Calculated properties

Calculations on Ba2OsO6 (space group P-3m1, #164) with DFT (LDA) yield a formation energy of -2.3 eV/atom.

Calculations on GaInAsSb (space group Pmm2, #25) with DFT (PBEsol) yield a shear modulus (Hill average) of 27.13 GPa, a Young's modulus (Hill average) of 69.50 GPa, a Poisson's ratio (Hill average) of 0.281, a Vickers hardness (empirical estimate) of 4.097 GPa, a longitudinal speed of sound in a polycrystal of 3.997 km/s and a transverse speed of sound in a polycrystal of 2.207 km/s.

Calculations on BaO2 (space group Immm) with PBEsol+D3(BJ) yield a computed band gap of 1.9 eV.

With DFT (PBEsol), we obtain for NaBaScWO6 (space group F-43m) a static dielectric constant of 82.

Calculations on quaternary Heusler MnCoNiSn ((001) biaxial strain, ε = +0.5%) with DFT (r2SCAN) yield a density of states within about 0.2 eV of the Fermi level of 0.236 states/eV per atom, a mean Fermi velocity of 7.444 10⁵ m/s, a spin polarisation near the Fermi level of 30.99 %, a largest spin moment on one atom of 3.881 μB, an energy relative to the unstrained cell of 0.391 meV/atom and a mean in-plane stress, positive in tension of 0.985 GPa.

With HSE06+D3(BJ), we obtain for POFCl2 (space group P2_1/c, #14) (at 8 GPa) a computed smallest direct gap of 7.325 eV.

With optB88-vdW, we obtain for Au4AgSn3 (space group Pmm2) (-1% uniaxial strain along [001]) (remark: doubtful: it relaxed to a cell whose proportions differ from the given one's by over 8%) a computed band gap of 0.0 eV.

Calculations on VHf2S3Se3 (space group P3m1, #156) with HISS yield a largest spin moment on one atom of 1.983 μB.